Computed values

[r2SCAN] am-InGaZnO₄, O atom (bonded to 2 In, 1 Ga and 1 Zn; 3.05 Å from the defect) at an O vacancy (charge +2; the missing O was bonded to 2 In and 1 Zn; nearest metals In at 2.2 Å, Ga at 2.4 Å, Zn at 2.7 Å, Ga at 3.0 Å and In at 3.0 Å) (remark: such values missed their lab check; a learned potential made the glass): electric quadrupole coupling constant C_Q of the O-17 nucleus = 1.40 MHz, quadrupolar asymmetry = 0.79